Computed values

Zn on Ga's site next to a vacancy of O in InGaZnO4 (space group P2/m) (with its cations ordered, in its lowest form at each charge) was studied in HSE06 (remark: a charge isn't stable at this strain; not checked against measurements), where its change in formation energy at a hydrostatic volume change of +1.5% (charge -1, Fermi level at the valence band top) equals 39 meV and its change in formation energy at +2% biaxial strain in the (001) plane (charge -1, Fermi level at the valence band top) equals 34 meV.
Within HSE06, As on Ga's site next to O on As's site in zinc-blende GaAs (space group F-43m) (in its lowest form at each charge) (remark: a charge isn't stable at this strain) is found to have a change in formation energy at a hydrostatic volume change of +1.5% (charge -1, Fermi level at the valence band top) of 88 meV and a change in formation energy at +2% biaxial strain in the (001) plane in the most favourable orientation (charge -1, Fermi level at the valence band top) of -151 meV.
The Al–N complex (AlSi–NSi) in Si-I (minimum-energy configuration at every charge state) was studied in HSE06, where its change in formation energy at a hydrostatic volume change of +1.5% (charge -1, Fermi level at the valence band top) equals 126 meV, its change in formation energy at +2% biaxial strain in the (001) plane in the most favourable orientation (charge -1, Fermi level at the valence band top) equals -22 meV, its change in formation energy at -1% strain under uniaxial stress along [110] in the most favourable orientation (charge -1, Fermi level at the valence band top) equals -192 meV and its change in formation energy at +1% strain under uniaxial stress along [110] in the most favourable orientation (charge -1, Fermi level at the valence band top) equals -58 meV.
A vanadium dopant on an Al site in theta-CuAl2 (space group I4/mcm) was studied in PBEsol (remark: not checked against measurements), where its change in formation energy at a hydrostatic volume change of +1.5% equals 40 meV, its change in formation energy at -1% strain under uniaxial stress along [100] equals -9 meV and its change in formation energy at +1% strain under uniaxial stress along [100] equals 2 meV.
Within HSE06, vanadium (V, which isn't a vacancy) on Ti's site in anatase TiO2 (space group I41/amd) (in its lowest form at each charge) (remark: an unsure charge correction; not checked against measurements) is found to have a change in formation energy at a hydrostatic volume change of +1.5% (charge +1, Fermi level at the valence band top) of 24 meV, a change in formation energy at +2% biaxial strain in the (001) plane (charge +1, Fermi level at the valence band top) of -16 meV and a change in formation energy at +1% strain under uniaxial stress along [100] in the most favourable orientation (charge +1, Fermi level at the valence band top) of -9 meV.
Within PBEsol, Fe on Al's site in Al (space group Fm-3m) (remark: it may have changed its form; this method missed its lab check) is found to have a change in formation energy at a hydrostatic volume change of +1.5% of 101 meV and a change in formation energy at +2% biaxial strain in the (111) plane of 143 meV.
Within HSE06, the B–F complex (B_Ge–F_i) in diamond-cubic Ge (space group Fd-3m) (minimum-energy configuration at every charge state) (remark: the pair may not be bound; a charge isn't stable at this strain) is found to have a change in formation energy at a hydrostatic volume change of +1.5% (charge -2, Fermi level at the valence band top) of 94 meV, a change in formation energy at +2% biaxial strain in the (001) plane in the most favourable orientation (charge -2, Fermi level at the valence band top) of -209 meV and a change in formation energy at +1% strain under uniaxial stress along [110] in the most favourable orientation (charge -2, Fermi level at the valence band top) of -54 meV.